Computed values

compound & space group & method & remark & formation enthalpy [eV per atom] \\
\hline
trigonal W$_2$TaCN$_2$ & P3m1, #156 & MS2 & doubtful: it includes the strain energy of another functional's geometry & -0.4 \\